DFT results

Formula  Symmetry  System  Method  Remark  E_f [eV]  experiment
TaMoS3Se  P3m1  neutral missing tantalum atom, 24-atom supercell, referenced to the pure elements  rev-vdW-DF2  -  5.41  -
LaSc2S4I  P4/mmm  neutral missing scandium atom, 32-atom supercell, referenced to the pure elements  DFT (PBEsol)  -  7.43  -
WMo2Si6  C222  neutral W vacancy, 36-atom cell, from the pure elements  r2SCAN+rVV10  doubtful: it includes the strain energy of another functional's geometry  2.81  -
Cu7Zn  P2/m  neutral Cu vacancy (site 4 of 5), 32-atom cell, Zn-rich  r2SCAN+rVV10  doubtful: it includes the strain energy of another functional's geometry  1.15  -
GeSi2C2Sn  P3m1  neutral missing germanium atom, 24-atom supercell, referenced to the pure elements  SevenNet-l3i5 (machine-learned potential)  -  -0.13  -
hexagonal La2O3  P-3m1  neutral native lanthanum interstitial, O-rich environment, 30 atoms per supercell  SevenNet-0 (machine-learned potential)  -  12.65  -
In2GaSbAs2  P3m1  neutral missing antimony atom (next to 3 Ga and 1 In), 36-atom supercell, referenced to the pure elements  r2SCAN meta-GGA  -  2.56  -
B2 RuAl  -  neutral aluminum antisite on the ruthenium site, Ru-rich environment, 32 atoms per supercell  r2SCAN meta-GGA  -  1.50  -
B20 RuSi  -  neutral missing ruthenium atom, Si-rich environment, 32 atoms per supercell  revTPSS  doubtful: it includes the strain energy of another functional's geometry  0.47  -
ordered PbSe0.25Te0.75  R-3m  neutral selenium antisite on the tellurium site (site 2 of 2), 32-atom supercell, referenced to the pure elements  DFT-LDA  -  -0.24  -
CdO  F-43m  neutral Cd interstitial, 32-atom cell, O-rich  SevenNet-0 (machine-learned potential)  -  3.49  -
face-centered cubic Pt  -  neutral vacancy, 27-atom supercell, referenced to the pure elements  DFT (PBE)  -  0.70  Pt (fcc, Fm-3m): vacancy formation energy 1.49 eV (monovacancy, from analysis of self-diffusion data)
orthorhombic CdP2  -  neutral interstitial lithium, P-rich environment, 24 atoms per supercell  DFT (PBEsol)  -  0.11  -
Zn5SSe3Te  Imm2  neutral Zn vacancy (site 2 of 5), 30-atom cell, from the pure elements  PET-MAD-S 1.6 (machine-learned potential)  -  2.61  -
GaAl5As6  Pmm2  neutral arsenic antisite on the aluminum site (site 3 of 3), 24-atom supercell, referenced to the pure elements  DFT (PBEsol)  -  2.19  -
akimotoite (MgSiO3)  R-3  neutral H interstitial, 40-atom cell, from the pure elements  DFT-LDA  -  4.56  -